Calculations on La replacing Zr in monoclinic O2Zr in P21/c, monoclinic (charge +1, spin 1, about C1 symmetry, nucleus: Zr with 7 O at 2.03 to 2.33 Å, 3.96 Å from the atom with the most spin) with HSE06 (remark: a lower, rearranged state exists; the isotropic part lacks core polarization) yield a ⁹¹Zr anisotropic hyperfine coupling constant b (A∥ = a + 2b) of -2.08 MHz.